## amorphous mixed oxide of indium, gallium and zinc in the atomic proportions 2:1:1, O atom (bonded to 3 In and 1 Zn; 2.84 Å from the defect) at an O vacancy (charge 0; the missing O was bonded to 4 In; nearest metals In at 1.7 Å, In at 1.9 Å, In at 2.4 Å, In at 2.7 Å and In at 3.6 Å)
r2SCAN meta-GGA results
remark: such values missed their lab check; a learned potential made the glass
nuclear quadrupole coupling constant C_Q of ¹⁷O: 2.99 MHz
electric field gradient asymmetry parameter: 0.50

## amorphous InGaZnO4, O atom (bonded to 2 Ga and 1 Zn; 3.63 Å from the defect) at an O vacancy holding one H (charge +1; as H on metal; the missing O was bonded to 1 In and 2 Zn; nearest metals Zn at 2.0 Å, In at 2.1 Å, Zn at 2.3 Å, Ga at 2.8 Å and Ga at 3.0 Å)
HSE06 on r2SCAN geometries results
remark: such values missed their lab check; a learned potential made the glass
nuclear quadrupole coupling constant C_Q of ¹⁷O: 6.37 MHz

## amorphous In-Ga-Zn oxide (In:Ga:Zn = 2:2:1), O atom (bonded to 2 In and 2 Ga at 1.80 to 2.29 Å), defect-free, quenched sample 4
r2SCAN meta-GGA results
remark: such values missed their lab check; a learned potential made the glass
nuclear quadrupole coupling constant C_Q of ¹⁷O: -3.71 MHz
electric field gradient asymmetry parameter: 0.58